First-principles data

[rev-vdW-DF2] free-standing 2H-WS₂ monolayer with Sc at the S site (remark: not checked against measurements): formation energy in the neutral charge state with hcp Sc and α-S as references = 2.33 eV
[ωB97M-V/SMD//B3LYP-D4] TS1 of Si-N scission by H₃PO₄(aq) (silicon nitride modeled as the cluster Si(NH₂)₃-NH₂), 4 further explicit waters, etchant at 1 mol/L, associative path; at this point: Si-O forms: Si–N(leaving group) Wiberg bond index = 0.88, IAO charge on the central Si atom = 1.78 e, IAO charge on the leaving N = -1.04 e, Si-O Wiberg bond order (forming bond) = 0.06
[DFT-r2SCAN] nonpolar orthorhombic Pbcn polymorph of Hf₀.₅Zr₀.₅O₂, film constrained in plane to the (101) net of the polar phase, biaxially strained by +2%, own lowest-energy orientation, alloy modeled by one Hf₁₆Zr₁₆O₆₄ SQS (remark: not checked against measurements): energy relative to the polar orthorhombic Pca2_1 film = 30.5 meV per formula unit
[r2SCAN+rVV10//rev-vdW-DF2] WCl₆(ads) → WCl₅(ads) + Cl(ads) on WSi₂(112) (tetragonal, Si termination, W precoverage 18.5 nm⁻²), simulation cell of 1.24 nm² in the surface plane (remark: the same calculation in rev-vdW-DF2 missed its lab check on clean surfaces' barriers; the layer is metastable; only an estimate, as no saddle converged): apparent activation barrier, referenced to the gas-phase reactant = -6.48 eV
[r2SCAN ΔSCF on HSE06 geometries] β-Ga₂O₃(2̄01) capped with amorphous Al₂O₃, O atom (bonded to 3 Al at 1.78 to 1.93 Å; 2.3 Å from the defect's centre; 4.3 Å into the amorphous Al2O3 from the interface) at an O vacancy (charge 0; 2.6 Å into the amorphous Al2O3 from the interface) in a stack (remark: atoms' shifts narrowly missed their lab check; one small model of the interface; the glass has partly ordered): O 1s chemical shift relative to the same atom in the absence of the defect = 0.14 eV
[r2SCAN ΔSCF on r2SCAN+rVV10 geometries] bare Rh(111) surface, C atom (in C2H5; bonded to 3 H and C; one of 2 alike) of the adsorbed product of the step ZnEt* → Zn* + Et* (earlier: ZnEt2 dissociates at its bond to Et), areal coverage of 1.01 per square nanometer (remark: its lab check passed, but had no case like this; the product may have lower forms): E_B(C 1s) (E_F = 0, calibrated to one experimental line) = 283.87 eV
[rev-vdW-DF2//r2SCAN+rVV10] Si(100)-p(2×2) + 5.1 I/nm², adsorbed on the bare buckled-dimer surface, removal of one surface atom as SiI4(g), lateral cell area of 1.18 nm² (remark: not checked against measurements; an upper bound): lowest removal energy found among the sites, with any ligands supplied by the surface = 5.97 eV
[harmonic transition-state theory on RPBE//rev-vdW-DF2] decomposition of *HCOOH to *HCO and *OH on CH₂CHCH₂-modified Ir(111) (CH₂CHCH₂ coverage 2.9 nm⁻²), simulation cell of 1.03 nm² in the surface plane: log10 of the reverse reaction rate per site in s⁻¹ at unit coverages and 300 °C = 9.0
[DFT-r2SCAN] amorphous mixed oxide of indium, gallium and zinc in the atomic proportions 1:4:1, Ga atom (neighbours O at 1.83, 1.83, 1.85 and 1.89 Å; nearest metal Zn at 2.96 Å), pristine, quenched model 4 (remark: not checked against measurements; a learned potential made the glass): Ga 1s binding energy shift in the initial-state approximation, relative to the Ga mean in the pristine film = -0.34 eV
[HSE06 ΔSCF on r2SCAN+rVV10 geometries] fluorinated monoclinic HfO2(001), with 7.6 bridging F per nm², S atom (bonded to H and C, and to Hf of the surface; donating an H bond to O) of intact adsorbed EtSH, coverage 0.95 per nm² (remark: its lab check passed, but had no case like this; one of several forms of this termination; the surface is metastable, as it has a lower form): S 2p3/2 binding energy (referenced to the vacuum level of the adsorbate-free surface, calibrated to one measured line) = 169.23 eV
[TASK] near-interface V_Ge in a SiO₂/Si₀.₅Ge₀.₅(001) stack (Si₀.₅Ge₀.₅ strained to the Si lattice), 2.1 Å from interface 1 on the Si₀.₅Ge₀.₅ side, at a site with 2 Ge and 2 Si nearest neighbours (remark: one site in one model; the defect moves or rebonds away from this site; includes a wider rearrangement of the stack; the carrier is trapped on other atoms nearby; its rebonding leaves an atom further out short of a bond; the same calculation in HSE06 missed its lab check): effective U for charge state -1 = 0.56 eV
[ωB97M-V/C-PCM//B3LYP-D4] the aqueous cleavage of the Si-O bond of SiH(CH3)2-OSiH3 (a cluster model of a silylated oxide or low-k film) by HF2⁻, 3 further explicit waters, etchant at 1 mol/L, associative path (remark: this method missed its lab check; the change with temperature is unreliable): per-bond log10 TST rate (rate in s⁻¹) for 1 M etchant at T = 80 °C = -0.9